AuCuSb (F-43m, no. 216) by optB88-vdW → compression modulus 81 GPa
RuPdAs (F-43m, no. 216) by HSE06 → heat of formation -0.36 eV atom⁻¹
CdHgS2 (P4/mmm, no. 123) by r2SCAN+D3(BJ) → density of states within about 0.2 eV of the Fermi energy 0.223 states/eV per atom, avg. Fermi velocity v_F 4.587 10⁵ m/s
Cd4S3Te (C2/c) by r²SCAN (remark: doubtful: it includes the strain energy of another functional's geometry) → heat of formation -0.59 eV atom⁻¹
Y5Rh2O12 (C2/m, no. 12), at 4 GPa by PBEsol (remark: doubtful: the smearing may have much effect on the result) → maximum site-projected spin moment 0.634 Bohr magnetons
Ir2Rh4Al3Cd3 (Pmmm, no. 47) by HSE06 → volume per atom 14.7 Å³ per atom
Mg3HgS3Se (Amm2, no. 38) by PET-OMat-S (machine-learned potential) → compression modulus 50 GPa
C4H4TlI3N2 (P-1, no. 2), +1.5% uniaxial strain along [010] by HSE06+D3(BJ) (remark: doubtful) → electron band mass 1.92 m_0
Zn7BeSe7Te (P3m1, no. 156) by OFR2 (remark: doubtful: it includes the strain energy of another functional's geometry) → heat of formation -0.70 eV atom⁻¹
Pd2In3 (P-3m1, no. 164), -3% biaxial strain in the (10-10) plane by r²SCAN → calculated E_g 0.00 eV
C6H5ClN2O2 (Pc, no. 7), at 1.5 GPa by HSE06+D3(BJ) → calculated E_g 2.02 eV
Co (P4132), -2.4% biaxial strain in the (001) plane by PBEsol+DMFT → largest paramagnetic-state d-shell local moment at long times 0.753 Bohr magnetons, largest instantaneous d-shell moment m_inst 1.610 Bohr magnetons, quasiparticle mass renormalization 2.054